Calculations on a (311)-oriented surface of MnBe2 (space group Fd-3m, cubic) with DFT-r2SCAN yield a surface energy γ of 2.7 J m-2.
With DFT-r2SCAN, we obtain for a (213)-oriented surface of SrTa2H7 (space group I41md, tetragonal) a surface energy γ of 0.8 J m-2.
Calculations on a (211)-oriented surface of BaSrAlTaO6 (space group F-43m, cubic) with DFT-r2SCAN yield a surface energy γ of 1.5 J m-2.
With DFT-r2SCAN, we obtain for a (112)-oriented surface of FePd2ZnP (space group P4/nmm, tetragonal) a surface energy γ of 1.1 J m-2.
With DFT-r2SCAN, we obtain for the (001) surface of V6ZnIn (space group P4/mmm) a surface energy γ of 1.9 J m-2.
With DFT-r2SCAN, we obtain for a (110)-oriented surface of Li2RuVO6 (space group Pc, monoclinic) (remark: may be polar) a surface energy γ of 1.0 J m-2.
Calculations on the (11-21) surface of MnIrB (space group P-62m) with DFT-r2SCAN yield a surface energy γ of 1.8 J m-2.
With DFT-r2SCAN, we obtain for the (10-10) surface of FeRu2B (space group P63/mmc) a surface energy γ of 2.6 J m-2.
Calculations on a (12-32)-oriented surface of Sr3Sc2O6 (space group R-3c, rhombohedral) with DFT-r2SCAN yield a surface energy γ of 1.2 J m-2.
Calculations on the (310) surface of Fe13Sn3 (space group Pm-3m) with DFT-r2SCAN yield a surface energy γ of 1.8 J m-2.
Calculations on a (111)-oriented surface of Ca2NiRh5B2 (space group P4/mbm, tetragonal) with DFT-PBEsol yield a surface energy γ of 1.8 J m-2.
With DFT-r2SCAN, we obtain for a (010)-oriented surface of Si3B22C4 (space group Cm, monoclinic) a surface energy γ of 3.0 J m-2.